With DFT-r2SCAN, we obtain for Ti4Mo3Zn in Pmmm an ε<sub>2</sub>^inter(0.5 eV) of 100, an ε<sub>2</sub>^inter(0.75 eV) of 75, an ε<sub>2</sub>^inter(1 eV) of 54, an ε<sub>2</sub>^inter(1.25 eV) of 32, an ε<sub>2</sub>^inter(1.5 eV) of 25 and an ε<sub>2</sub>^inter(2 eV) of 26.
Calculations on Sr<sub>4</sub>InGe<sub>3</sub> in Pmm2 with DFT-r2SCAN yield an ε<sub>2</sub>^inter(0.5 eV) of 11, an ε<sub>2</sub>^inter(0.75 eV) of 6.9, an ε<sub>2</sub>^inter(1 eV) of 8.6, an ε<sub>2</sub>^inter(1.25 eV) of 6.7, an ε<sub>2</sub>^inter(1.5 eV) of 9.2 and an ε<sub>2</sub>^inter(2 eV) of 12.
Calculations on NbCo<sub>4</sub>In in F-43m with DFT-r2SCAN yield an ε<sub>2</sub>^inter(0.5 eV) of 79, an ε<sub>2</sub>^inter(0.75 eV) of 75, an ε<sub>2</sub>^inter(1 eV) of 70, an ε<sub>2</sub>^inter(1.25 eV) of 43, an ε<sub>2</sub>^inter(1.5 eV) of 35 and an ε<sub>2</sub>^inter(2 eV) of 23.
With r²SCAN+rVV10, we obtain for Ba<sub>2</sub>AuGaN in P2<sub>1</sub>/m an ε<sub>2</sub>^inter(0.5 eV) of 40, an ε<sub>2</sub>^inter(0.75 eV) of 21, an ε<sub>2</sub>^inter(1 eV) of 14, an ε<sub>2</sub>^inter(1.25 eV) of 9.9, an ε<sub>2</sub>^inter(1.5 eV) of 6.5 and an ε<sub>2</sub>^inter(2 eV) of 5.3.
Calculations on W4Fe3 in P6/mmm with DFT-r2SCAN yield an ε<sub>2</sub>^inter(0.5 eV) of 124, an ε<sub>2</sub>^inter(0.75 eV) of 81, an ε<sub>2</sub>^inter(1 eV) of 71, an ε<sub>2</sub>^inter(1.25 eV) of 50, an ε<sub>2</sub>^inter(1.5 eV) of 42 and an ε<sub>2</sub>^inter(2 eV) of 30.
Calculations on SrYPt<sub>2</sub>As<sub>2</sub> in P6<sub>3</sub>/mmc with DFT-r2SCAN yield an ε<sub>2</sub>^inter(3 eV) of 6.1 and an ε<sub>2</sub>^inter(5 eV) of 7.5.
Calculations on La<sub>3</sub>IrAu<sub>2</sub> in C2/m with DFT-r2SCAN yield an ε<sub>2</sub>^inter(0.5 eV) of 42, an ε<sub>2</sub>^inter(0.75 eV) of 33, an ε<sub>2</sub>^inter(1 eV) of 33, an ε<sub>2</sub>^inter(1.25 eV) of 35, an ε<sub>2</sub>^inter(1.5 eV) of 36 and an ε<sub>2</sub>^inter(2 eV) of 11.
Calculations on Ag<sub>3</sub>Au<sub>4</sub>Zn<sub>2</sub> in C2/m with DFT-r2SCAN yield an ε<sub>2</sub>^inter(0.5 eV) of 89, an ε<sub>2</sub>^inter(0.75 eV) of 53, an ε<sub>2</sub>^inter(1 eV) of 35, an ε<sub>2</sub>^inter(1.25 eV) of 15, an ε<sub>2</sub>^inter(1.5 eV) of 7.6 and an ε<sub>2</sub>^inter(2 eV) of 4.0.
Calculations on Sc<sub>2</sub>MgPd<sub>4</sub>In in P4/mmm with DFT-r2SCAN yield an ε<sub>2</sub>^inter(3 eV) of 8.3 and an ε<sub>2</sub>^inter(5 eV) of 10.
With DFT-r2SCAN, we obtain for Rh2SbTe3 in Pm an ε<sub>2</sub>^inter(3 eV) of 20 and an ε<sub>2</sub>^inter(5 eV) of 7.2.
With DFT-r2SCAN, we obtain for Hf<sub>6</sub>C<sub>2</sub>N<sub>3</sub> in P-31m an ε<sub>2</sub>^inter(3 eV) of 9.6 and an ε<sub>2</sub>^inter(5 eV) of 8.5.
Calculations on SrLaB<sub>12</sub> in Fm-3m with DFT-r2SCAN yield an ε<sub>2</sub>^inter(3 eV) of 7.1 and an ε<sub>2</sub>^inter(5 eV) of 7.7.
With DFT-r2SCAN, we obtain for V<sub>2</sub>ZnC in P6<sub>3</sub>/mmc an ε<sub>2</sub>^inter(0.5 eV) of 79, an ε<sub>2</sub>^inter(0.75 eV) of 51, an ε<sub>2</sub>^inter(1 eV) of 38, an ε<sub>2</sub>^inter(1.25 eV) of 29, an ε<sub>2</sub>^inter(1.5 eV) of 25 and an ε<sub>2</sub>^inter(2 eV) of 20.
Calculations on La<sub>2</sub>Ir<sub>3</sub>Sn in R-3m with DFT-r2SCAN yield an ε<sub>2</sub>^inter(3 eV) of 15 and an ε<sub>2</sub>^inter(5 eV) of 9.2.
With DFT-r2SCAN, we obtain for Mg<sub>5</sub>Ga<sub>4</sub>Ge in P4/mmm an ε<sub>2</sub>^inter(3 eV) of 13 and an ε<sub>2</sub>^inter(5 eV) of 3.3.
Calculations on CuNb4C2S4 in P3m1 with r²SCAN+rVV10 yield an ε<sub>2</sub>^inter(0.5 eV) of 34, an ε<sub>2</sub>^inter(0.75 eV) of 21, an ε<sub>2</sub>^inter(1 eV) of 13, an ε<sub>2</sub>^inter(1.25 eV) of 7.7, an ε<sub>2</sub>^inter(1.5 eV) of 7.1 and an ε<sub>2</sub>^inter(2 eV) of 11.
With DFT-r2SCAN, we obtain for Nb<sub>3</sub>S in I-42m an ε<sub>2</sub>^inter(0.5 eV) of 85, an ε<sub>2</sub>^inter(0.75 eV) of 68, an ε<sub>2</sub>^inter(1 eV) of 59, an ε<sub>2</sub>^inter(1.25 eV) of 52, an ε<sub>2</sub>^inter(1.5 eV) of 44 and an ε<sub>2</sub>^inter(2 eV) of 33.
With DFT-r2SCAN, we obtain for ZrPd<sub>9</sub>Bi<sub>2</sub> in P4/mmm an ε<sub>2</sub>^inter(3 eV) of 15 and an ε<sub>2</sub>^inter(5 eV) of 7.3.
With DFT-r2SCAN, we obtain for Sr<sub>6</sub>Au<sub>5</sub>Bi in Cmmm an ε<sub>2</sub>^inter(3 eV) of 5.9 and an ε<sub>2</sub>^inter(5 eV) of 5.1.
With DFT-r2SCAN, we obtain for Ba3Ag4Au4 in Immm an ε<sub>2</sub>^inter(0.5 eV) of 42, an ε<sub>2</sub>^inter(0.75 eV) of 44, an ε<sub>2</sub>^inter(1 eV) of 33, an ε<sub>2</sub>^inter(1.25 eV) of 20, an ε<sub>2</sub>^inter(1.5 eV) of 17 and an ε<sub>2</sub>^inter(2 eV) of 8.6.
Calculations on Ta<sub>2</sub>Nb<sub>3</sub>Ru in Cmmm with DFT-r2SCAN yield an ε<sub>2</sub>^inter(0.5 eV) of 76, an ε<sub>2</sub>^inter(0.75 eV) of 51, an ε<sub>2</sub>^inter(1 eV) of 45, an ε<sub>2</sub>^inter(1.25 eV) of 40, an ε<sub>2</sub>^inter(1.5 eV) of 33 and an ε<sub>2</sub>^inter(2 eV) of 29.
With DFT-r2SCAN, we obtain for CaY<sub>3</sub>Zr<sub>2</sub>N<sub>6</sub> in C2/m an ε<sub>2</sub>^inter(0.5 eV) of 2.3, an ε<sub>2</sub>^inter(0.75 eV) of 2.8, an ε<sub>2</sub>^inter(1 eV) of 1.0, an ε<sub>2</sub>^inter(1.25 eV) of 0.42, an ε<sub>2</sub>^inter(1.5 eV) of 0.23 and an ε<sub>2</sub>^inter(2 eV) of 0.44.
Calculations on Hf<sub>2</sub>PdP<sub>2</sub> in P6<sub>3</sub>/mmc with DFT-r2SCAN yield an ε<sub>2</sub>^inter(3 eV) of 14 and an ε<sub>2</sub>^inter(5 eV) of 8.7.
With DFT-r2SCAN, we obtain for Y<sub>2</sub>ScSe<sub>3</sub> in Immm an ε<sub>2</sub>^inter(3 eV) of 1.3 and an ε<sub>2</sub>^inter(5 eV) of 6.9.
With DFT-r2SCAN, we obtain for MgCuAu3 in C2/c an ε<sub>2</sub>^inter(0.5 eV) of 95, an ε<sub>2</sub>^inter(0.75 eV) of 36, an ε<sub>2</sub>^inter(1 eV) of 25, an ε<sub>2</sub>^inter(1.25 eV) of 16, an ε<sub>2</sub>^inter(1.5 eV) of 9.8 and an ε<sub>2</sub>^inter(2 eV) of 5.3.
Calculations on Ni<sub>2</sub>PdCu<sub>6</sub> in P-6m2 with DFT-r2SCAN yield an ε<sub>2</sub>^inter(3 eV) of 9.4 and an ε<sub>2</sub>^inter(5 eV) of 6.9.
With DFT-r2SCAN, we obtain for LaRuZn<sub>4</sub> in Cmmm an ε<sub>2</sub>^inter(0.5 eV) of 35, an ε<sub>2</sub>^inter(0.75 eV) of 28, an ε<sub>2</sub>^inter(1 eV) of 20, an ε<sub>2</sub>^inter(1.25 eV) of 16, an ε<sub>2</sub>^inter(1.5 eV) of 15 and an ε<sub>2</sub>^inter(2 eV) of 18.
With DFT-r2SCAN, we obtain for Ni<sub>9</sub>Ga<sub>2</sub>Te in P4/mmm an ε<sub>2</sub>^inter(3 eV) of 9.2 and an ε<sub>2</sub>^inter(5 eV) of 8.2.
With DFT-r2SCAN, we obtain for Ta6Nb5Sb in Immm an ε<sub>2</sub>^inter(0.5 eV) of 141, an ε<sub>2</sub>^inter(0.75 eV) of 99, an ε<sub>2</sub>^inter(1 eV) of 64, an ε<sub>2</sub>^inter(1.25 eV) of 43, an ε<sub>2</sub>^inter(1.5 eV) of 25 and an ε<sub>2</sub>^inter(2 eV) of 17.
Calculations on Cr<sub>5</sub>Rh in Cmmm with DFT-r2SCAN yield an ε<sub>2</sub>^inter(3 eV) of 19 and an ε<sub>2</sub>^inter(5 eV) of 13.
With DFT-r2SCAN, we obtain for Sc<sub>2</sub>ZnIn<sub>2</sub> in Amm2 an ε<sub>2</sub>^inter(3 eV) of 13 and an ε<sub>2</sub>^inter(5 eV) of 9.3.
With r²SCAN+rVV10, we obtain for 1T-ZrTe<sub>2</sub> an ε<sub>2</sub>^inter(0.5 eV) of 0.11, an ε<sub>2</sub>^inter(0.75 eV) of 5.3, an ε<sub>2</sub>^inter(1 eV) of 16, an ε<sub>2</sub>^inter(1.25 eV) of 25, an ε<sub>2</sub>^inter(1.5 eV) of 24 and an ε<sub>2</sub>^inter(2 eV) of 7.9.